Calculated properties

According to r²SCAN, HfV2NiSi4 (Pm, monoclinic) has a ⟨dNN⟩ (V site, 9-fold coordination) of 2.644 Å.